Calculated properties

HfPtS$_4$ (P2/m), isolated sheet, 1L nanosheet; rev-vdW-DF2; ionization energy 6.11 eV